Simulation summary

Within r²SCAN, Sc2ZrCo9 (R-3m) is found to have a Fermi-level density of states of 1.09 per eV per atom.

tetragonal Ni3Ga intermetallic (#139) was studied in r²SCAN, where its μ_0M equals 0.20 T and its degree of spin polarisation at the Fermi energy equals -72 %. As measured, Ni3Ga (Pm-3m) has a saturation moment per atom of 0.122 μB (doped with 1 at.% Fe; printed per Fe atom, magnetization).